## Ba4Ca5Se3Te6 (C2)
r2SCAN+D4 results
remark: doubtful: it includes the strain energy of another functional's geometry
formation energy referenced to the P-3m1 phases of Ca$_{3}$SeTe$_{2}$ and Ba$_{3}$SeTe$_{2}$: 55.25 meV per atom